Computed values

Q: What does MACE-MPA-0 (machine-learned potential) give for MoCd4 [Im-3m] (on the lattice of MoIn4) (remark: without LO-TO splitting)?
A: The highest phonon wavenumber at q = 0 (without LO–TO splitting) is 241 1/cm.

Q: What does EAM (force field) give for AgCu3Pt2 [P3m1] (remark: without LO-TO splitting)?
A: The highest phonon wavenumber at q = 0 (without LO–TO splitting) is 255 1/cm.

Task: estimate the PET-OMat-S (machine-learned potential) result for V2Pd [P4/nmm] (at 2 GPa) (remark: without LO-TO splitting).
Answer: highest phonon wavenumber at q = 0 (without LO–TO splitting) 312 1/cm

Q: What does DFT (PBEsol) give for Ba4PbO5 [I4] (+2% biaxial strain in the (001) plane) (remark: without LO-TO splitting)?
A: The highest phonon wavenumber at q = 0 (without LO–TO splitting) is 365 1/cm.

Q: What does r2SCAN meta-GGA give for Hf2CuSn [P4/mmm] (remark: without LO-TO splitting)?
A: The highest phonon wavenumber at q = 0 (without LO–TO splitting) is 196 1/cm.

Q: What does DFT (PBEsol) give for YLi₂NaP₂ [P3̄m1] (in the unit cell of NaLi₂AcP₂) (remark: without LO-TO splitting)?
A: The highest phonon wavenumber at q = 0 (without LO–TO splitting) is 376 1/cm.

Task: estimate the PET-MAD-S 1.6 (machine-learned potential) result for Zn₂MgS₂Se [I4̄m2] (remark: without LO-TO splitting).
Answer: highest phonon wavenumber at q = 0 (without LO–TO splitting) 365 1/cm

Task: estimate the DFT (PBEsol) result for C15 NbCr2 [Fd-3m] (remark: without LO-TO splitting).
Answer: highest phonon wavenumber at q = 0 (without LO–TO splitting) 416 1/cm

Q: What does rVV10 give for SnSbSe₃ [R3̄] (remark: without LO-TO splitting)?
A: The highest phonon wavenumber at q = 0 (without LO–TO splitting) is 214 1/cm.

Q: What does AM05 give for gamma-TiAl [P4/mmm] (remark: without LO-TO splitting)?
A: The highest phonon wavenumber at q = 0 (without LO–TO splitting) is 322 1/cm.

Task: estimate the MACE-MPA-0 (machine-learned potential) result for Sc6InN7 [Immm] (remark: without LO-TO splitting).
Answer: highest phonon wavenumber at q = 0 (without LO–TO splitting) 617 1/cm

Q: What does LDA+SOC give for GaCuRh₂ [Fm3̄m] (remark: without LO-TO splitting)?
A: The highest phonon wavenumber at q = 0 (without LO–TO splitting) is 243 1/cm.

Q: What does HSE12 give for ZrTaSi [I4/mmm] (remark: without LO-TO splitting)?
A: The highest phonon wavenumber at q = 0 (without LO–TO splitting) is 361 1/cm.

Q: What does DFT (PBEsol) give for Au₄Sc [I4/m] (+0.8% uniaxial deformation along [110]) (remark: without LO-TO splitting)?
A: The highest phonon wavenumber at q = 0 (without LO–TO splitting) is 222 1/cm.

Q: What does r2SCAN meta-GGA give for CdAlIr₄Sr₄Si₂ [I4mm] (remark: without LO-TO splitting)?
A: The highest phonon wavenumber at q = 0 (without LO–TO splitting) is 389 1/cm.

Q: What does DFT-LDA give for SnIrRhHf [F4̄3m] (remark: without LO-TO splitting)?
A: The highest phonon wavenumber at q = 0 (without LO–TO splitting) is 167 1/cm.

Task: estimate the rVV10 result for AlBi₃S₆ [R3m] (remark: without LO-TO splitting).
Answer: highest phonon wavenumber at q = 0 (without LO–TO splitting) 326 1/cm

Task: estimate the MACE-MPA-0+D3(BJ) (machine-learned potential) result for RuSrTeO₆ [P312] (-0.8% uniaxial deformation along [0001]) (remark: without LO-TO splitting).
Answer: highest phonon wavenumber at q = 0 (without LO–TO splitting) 603 1/cm

Q: What does DFT-LDA give for lutetium tantalate [I4̄m2] (remark: without LO-TO splitting)?
A: The highest phonon wavenumber at q = 0 (without LO–TO splitting) is 717 1/cm.

Task: estimate the DFT (PBEsol) result for ZnMg₃Si₂O₈ [Cm] (+2% uniaxial deformation along [001]) (remark: without LO-TO splitting).
Answer: highest phonon wavenumber at q = 0 (without LO–TO splitting) 832 1/cm

Q: What does PET-OMAD-S (machine-learned potential) give for MgLiTeI [P3m1] (remark: without LO-TO splitting)?
A: The highest phonon wavenumber at q = 0 (without LO–TO splitting) is 288 1/cm.

Task: estimate the PET-OMAD-S (machine-learned potential) result for YCdRbBr₆ [P312] (remark: without LO-TO splitting).
Answer: highest phonon wavenumber at q = 0 (without LO–TO splitting) 201 1/cm

Q: What does SevenNet-l3i5 (machine-learned potential) give for antiperovskite InLa₃O [Pm3̄m] (+0.75% uniaxial deformation along [110]) (remark: without LO-TO splitting)?
A: The highest phonon wavenumber at q = 0 (without LO–TO splitting) is 263 1/cm.

Q: What does DFT (PBEsol) give for InGaAsBi [I2₁2₁2₁] (remark: without LO-TO splitting)?
A: The highest phonon wavenumber at q = 0 (without LO–TO splitting) is 221 1/cm.

Q: What does PET-OMat-S+D3(BJ) (machine-learned potential) give for Na₂Cs₄AsP [P6̄m2] (remark: without LO-TO splitting)?
A: The highest phonon wavenumber at q = 0 (without LO–TO splitting) is 168 1/cm.

Q: What does r2SCAN meta-GGA give for Zn₃CaSe₄ [Pm] (remark: without LO-TO splitting)?
A: The highest phonon wavenumber at q = 0 (without LO–TO splitting) is 261 1/cm.

Q: What does SOGGA give for In₃RuBa [Pm3̄m] (remark: without LO-TO splitting)?
A: The highest phonon wavenumber at q = 0 (without LO–TO splitting) is 268 1/cm.

Task: estimate the r2SCAN meta-GGA result for monoclinic BiBa₂SbO₆ (+3% uniaxial deformation along [100]) (remark: without LO-TO splitting).
Answer: highest phonon wavenumber at q = 0 (without LO–TO splitting) 677 1/cm

Task: estimate the PET-OMat-S+D3(BJ) (machine-learned potential) result for SnIn₂ZnN₄ [I4̄] (+6.75% shear deformation between [100] and [001]) (remark: without LO-TO splitting).
Answer: highest phonon wavenumber at q = 0 (without LO–TO splitting) 603 1/cm

Task: estimate the DFT (PBEsol) result for LaKO₂ [R3̄m] (at 2.5 GPa) (remark: without LO-TO splitting).
Answer: highest phonon wavenumber at q = 0 (without LO–TO splitting) 425 1/cm

Q: What does PET-OMat-S (machine-learned potential) give for ZnRbP [P6₃/mmc] (remark: without LO-TO splitting)?
A: The highest phonon wavenumber at q = 0 (without LO–TO splitting) is 296 1/cm.

Task: estimate the EAM (force field) result for Al₃CuTi₂ [Cmmm] (remark: doubtful: it relaxed to a cell whose proportions differ from the given one's by over 8%; without LO-TO splitting).
Answer: highest phonon wavenumber at q = 0 (without LO–TO splitting) 298 1/cm